{"formula": "iron phosphorus trisulfide (FePS₃)", "sg": "C2/m", "xc": "rVV10", "magnetic moment [Bohr magnetons per atom]": 0.78}
{"formula": "MnO₇P₂Pd", "sg": "C2/c", "xc": "PBE+U", "lattice parameter along the a axis [Å]": 13.41, "cell parameter along the b axis [Å]": 5.309, "c-axis length [Å]": 8.986, "angle between the a and c axes of the conventional cell [°]": 102.1}
{"formula": "Ge₉Pb", "sg": "Imm2", "xc": "GFN1-xTB (tight binding)", "atomic volume [Å3/atom]": 25.7}
{"formula": "HfSSe", "case": "ultrathin sheet", "xc": "HSE06 hybrid DFT", "remark": "doubtful", "EA [eV]": 4.80}
{"formula": "high-temperature cubic barium sulfate", "experimental value": "BaSO4 (barite, Pnma): formation enthalpy -2.531 eV/atom (298 K)", "xc": "DFT (PBEsol)", "formation energy [eV per atom]": -2.21}
{"formula": "B₂In₂P₃Sb", "sg": "Cmm2", "xc": "DFT (PBEsol)", "formation energy [eV per atom]": 0.15}
{"formula": "Sr3Ru2MnO9", "sg": "P63mc", "xc": "PBE+U", "formation energy [eV per atom]": -2.32}
{"formula": "Cd₃GaN", "sg": "Pm3̄m", "case": "same cell size and shape as Zn₃GaN", "xc": "PET-OMAD-S (machine-learned potential)", "remark": "without LO-TO splitting", "highest optical phonon frequency at Γ [cm-1]": 680}